## F occupying the oxygen site in a-InGaZnO4 cooled from the melt at 3 K/ps, O position, pre-defect bond distances (Å): 1.85 (Ga), 1.97 (Zn), 2.14 (Zn), 2.21 (In)
DD-PBE0 results
remark: a learned potential made the glass; not checked against measurements; one site in one model
energy of the oxygen vacancy filling reaction with half a molecule of F2 (defect charge 0 unfilled and +1 filled, Fermi level at the conduction band minimum, negative if favoured): -4.22 eV
energy of the oxygen vacancy filling reaction with half a molecule of F2 (defect charge +2 unfilled and +1 filled, Fermi level at the conduction band minimum, negative if favoured): -5.12 eV